According to DFT (PBEsol), an uncharged 180° domain wall in a CuInP2S6-type monolayer of CuInP2Se6 (at +4% biaxial strain, started between two rows of mobile ions, two walls per 2 cells) (remark: not checked against measurements; the wall may be at a saddle, and functionals differ widely) has a domain wall energy (negative if stripe domains are favored) of -8.52 meV/Å and a polar displacement ratio u_max/u_0 (peak between walls over uniform layer) of 1.04.
At the r2SCAN+rVV10 level, an uncharged 180° domain wall in an NbOI2-type monolayer of NbOI2 (started within a pair of chains, two walls per 2 cells) (remark: not checked against measurements; the wall may be at a saddle, and functionals differ widely) shows a domain wall energy (negative if stripe domains are favored) of 0.53 meV/Å and a polar displacement ratio u_max/u_0 (peak between walls over uniform layer) of 0.96.
At the DFT-LDA level, an uncharged 180° domain wall in a CuInP2S6-type monolayer of CuInP2S6 (started between two rows of mobile ions, two walls per 2 cells) (remark: not checked against measurements; the wall may be at a saddle, and functionals differ widely) shows a domain wall energy (negative if stripe domains are favored) of -0.80 meV/Å and a polar displacement ratio u_max/u_0 (peak between walls over uniform layer) of 1.01.
According to DFT-LDA, an uncharged 180° domain wall in an NbOI2-type monolayer of NbOBr2 (at +2% strain along the metal-oxygen chain axis with the other axis held, started between two pairs of chains, two walls per 4 cells) (remark: not checked against measurements; the wall may be at a saddle, and functionals differ widely) has a domain wall energy (negative if stripe domains are favored) of 0.33 meV/Å, a wall width (from the steepest gradient between rows) of 4.0 Å and a polar displacement ratio u_max/u_0 (peak between walls over uniform layer) of 1.